Computed values

According to DFT-r2SCAN, PdPt5Sn2 (Pbam) has a ρλ product along the least favorable axis of 48.0 ×10⁻¹⁶ Ω m².
According to DFT-r2SCAN, YbIrIn5 (P4/mmm) has a ρλ product along the least favorable axis of 22.0 ×10⁻¹⁶ Ω m².
At the DFT-r2SCAN level, D023 Pd3In shows a ρλ product along the least favorable axis of 35.4 ×10⁻¹⁶ Ω m².
According to DFT-r2SCAN, CaAuGa5 (P4/mmm) has a ρλ product along the least favorable axis of 15.5 ×10⁻¹⁶ Ω m².